Computed values

At the r2SCAN+rVV10 level, the etch step (*Si)2SiBr2 + Br2(g) → (*Si)SiBr3 + *SiBr (Br2 breaking the Si-Si back bond; once the site has reacted with 1 Br2) on Si(100)-(2×1) passivated with one Br per dimer atom (two per dimer) (A = 1.18 nm² per surface cell) (remark: includes the strain of a crowded layer; one ligand starts as a bridge to another atom; other bonds change too; the saddle covers only a later part of the step) shows a Si-Br distance at the transition state (a bond that the reaction forms, shorter of two) of 3.30 Å, a Si-Br distance at the transition state (a bond that the reaction forms, longer of two) of 5.02 Å, a Br···Br separation in the transition state, a bond that is broken of 2.34 Å, a Si···Si separation in the transition state, a bond that is broken of 2.54 Å and a lower bound on ν‡, the imaginary frequency at the saddle point of 49 cm⁻¹.